compound, system, theory, remark, result
amorphous SiO2 with 4.1 OH per nm², "etch step (*O)2SiF2 + SF4(g) → (*O)SiF3 + *OSF3 (SF4 breaking the Si-O back bond; once the site has reacted with 1 HF), at the Si that starts bonded to F at 1.57, F at 1.58, O at 1.59 and O at 1.61 Å, whose 1.61 Å bond breaks, 1.45 nm² cell", r²SCAN+rVV10, "one patch of a glass that a learned potential made; one site of one small amorphous model; the surface is metastable, as it has a lower form", length of the new Si-F bond in the product 1.58 Å; length of the new O-S bond in the product 1.73 Å
"amorphous Si2N2O with 1.7 NH2, 3.4 OH and 3.4 NH per nm²", "etch step (*N)(*O)2Si(NH2) + HF(g) → (*N)(*O)2SiF + NH3(g) (HF replacing NH2, with a neighbouring group of the surface as the proton's relay), at the Si that starts bonded to O at 1.63, O at 1.64, N at 1.71 and N at 1.72 Å, whose 1.71 Å bond breaks, 1.18 nm² cell", r²SCAN+rVV10, "its edge-sharing tetrahedra may be unusually reactive; one patch of a glass that a learned potential made; one site of one small amorphous model; the surface is metastable, as it has a lower form", length of the new Si-F bond in the product 1.59 Å; length of the new N-H bond in the product 1.01 Å